Computed values

We ran r2SCAN on PdCu5Ga2 (space group Pbam) and found that its theoretical band gap is 0.00 eV.